## SrMo₂Ge₂C [P4/mmm]
MACE-MPA-0 (machine-learned potential) results
highest zone-centre vibration of the computed cell: 565.3 cm⁻¹

## ordered Al₀.₅Ga₀.₅PTe₃Se [P1]
DFT (PBEsol) results
volume: 29.5 Å³/atom

## GaBAsSb [Pmm2], P = 6 GPa
DFT-LDA results
density of states within about 0.2 eV of the Fermi level: 0.050 states/eV per atom

## Sr₃PN [Cm]
PBE0 results
volume: 27.6 Å³/atom

## NaCd2AlS4 [I-42m]
HSE06 hybrid DFT results
theoretical band gap: 3.09 eV

## TiSn [P6₃/mmc], same cell size and shape as TiGe
HISS results
density of states within about 0.2 eV of the Fermi level: 0.266 states/eV per atom
mean Fermi velocity: 4.882 10⁵ m/s

## ZrPtGa [P63/mmc]
DFT (PBEsol) results
density of states within about 0.2 eV of the Fermi level: 0.510 states/eV per atom
shear modulus (Hill average): 66.75 GPa
Young's modulus (Hill average): 176.5 GPa
elastic constant C11: 318.3 GPa
elastic constant C12: 136.0 GPa
elastic constant C13: 113.4 GPa

## distrontium copper trioxide [Immm], +2.4% equibiaxial strain in (001)
DFT-LDA results
density of states within about 0.2 eV of the Fermi level: 0.116 states/eV per atom

## Ba₂MgSi [Amm2]
r2SCAN meta-GGA results
density: 3.610 g/cm³
mean distance to the nearest neighbour: 3.142 Å
lattice constant a: 4.710 Å
lattice constant b: 5.051 Å
lattice constant c: 12.64 Å
mean distance from the Mg site to its 2 nearest neighbours: 2.734 Å

## Nb₂VCuAu [I4mm]
r2SCAN meta-GGA results
volume: 15.7 Å³/atom

## AuGaS₂ [I4̄2d]
MACE-MPA-0 (machine-learned potential) results
lowest optical phonon at the zone centre (negative if imaginary): -28.40 cm⁻¹

## BaSrLa2Se6 [Cm]
optB88-vdW results
remark: doubtful
hole mass (harmonic mean over directions): 1.089 m_e